First-principles data

crystal; symmetry; case; method; remark; result
KNaZrCl6; I-4; -; r²SCAN+D3(BJ)-ATM; -; "direction-averaged optical dielectric constant 2.928; long-wavelength refractive index n∞ averaged over polarisation directions 1.711; birefringence (ne − no) -0.006"
AgEuSeF; P4/nmm, #129; +3% axial strain along [110] at fixed cross-section; PBEsol; -; magnetization M 1.74 Bohr magnetons per atom
Zn₂CdMgO₄; R3m, #160; -; PBEsol; -; "directionally averaged hole effective mass (harmonic mean) 0.447 m_e; G_VRH 30.68 GPa; polycrystalline Young's modulus (Hill) 85.03 GPa; elastic constant C11 169.4 GPa; elastic constant C12 99.32 GPa"
W₅Ta; Cmmm, #65; uniaxially strained by -2.4% along [001]; HSE06; -; lowest optical-branch frequency at the BZ center (negative for an imaginary mode) 152.4 cm-1
AlAgMg₂; P6₃/mmc, #194; -; PBEsol; -; incompressibility 65 GPa
ZnMgSe₂; Pna2₁, #33; -; PBEsol; -; "S-wave velocity of the polycrystalline material 2.142 km/s; elastic-constant Debye temperature TD 247.4 K"
Zn₄Be₂Se₂TeS₃; Cm, #8; -; r2SCAN; -; "directionally averaged hole effective mass (harmonic mean) 0.371 m_e; maximum zone-centre phonon frequency ω_max of the modelled cell 526.0 cm-1; enthalpy of mixing ΔH_mix from the P3m1 end members BeZn₂SeTe₂ and BeZn₂SeS₂ 5.179 meV per atom"
Na₃Ba₂CaP₂Bi; Amm2, #38; -; r2SCAN; doubtful; εs 23.8
Al₂S₂IBr; P1, #1; -; PBE0; -; calculated bandgap energy 3.53 eV
LuY₂F₃Br₆; C2/m, #12; -; LDA; doubtful: it includes the strain energy of another functional's geometry; enthalpy of mixing ΔH_mix from the Immm end members YFBr₂ and LuFBr₂ -0.008 meV per atom
ditungsten trioxide; P6₃/mmc, #194; -; rVV10; -; average volume per atom 11.7 Å³/atom
ScCsTe₂; P6₃/mmc, #194; -; LDA; without LO-TO splitting; top zone-centre optical mode 247 cm-1
Bi₂CaS₄; R3̄m, #166; -; r²SCAN+D3(BJ); -; formation energy per atom -1.05 eV/atom
Pt₃NiLa₄Si₄; C2, #5; at p = 0.5 GPa; MACE-MPA-0 (machine-learned potential); -; lowest optical-branch frequency at the BZ center (negative for an imaginary mode) 58.74 cm-1
SrNbNO2; P4mm; -; PBEsol; -; average volume per atom 13.6 Å³/atom
Pb₂Cl₅F; I4mm, #107; -; HISS; -; CBM effective mass 0.38 m_e